DFT results

Crystal; Space group; Theory; Result
ordered Zn0.5Cd0.5Al1.5Ga0.5O4; P-1; HSE06; "max. Γ phonon freq. (computed cell) 740.9 cm⁻¹; excess enthalpy over a mechanical mixture of C2/m ZnCdGa4O8 and C2/m ZnCdAl4O8 10.28 meV per atom"
Cs3RbAuI2Cl; Pm; r2SCAN; "max. Γ phonon freq. (computed cell) 105.4 cm⁻¹; excess enthalpy over a mechanical mixture of P2/m Rb4AuI2Cl and P2/m Cs4AuI2Cl 4.352 meV per atom"
RbBr; P63/mmc; r2SCAN; max. Γ phonon freq. (computed cell) 99.18 cm⁻¹
ordered In0.5Ga0.5As0.5P0.5; R3m; r2SCAN; "max. Γ phonon freq. (computed cell) 375.8 cm⁻¹; excess enthalpy over a mechanical mixture of R-3m InGaP2 and R-3m InGaAs2 16.48 meV per atom"
InGeSb; P3m1; SevenNet-l3i5 (machine-learned potential); max. Γ phonon freq. (computed cell) 127.7 cm⁻¹
CaInI3; Cmcm; r2SCAN; max. Γ phonon freq. (computed cell) 184.4 cm⁻¹
AuGaTeSe; I2_12_12_1; r2SCAN; max. Γ phonon freq. (computed cell) 218.7 cm⁻¹
TiCoNiZn; F222; PET-OMat-S (machine-learned potential); max. Γ phonon freq. (computed cell) 291.2 cm⁻¹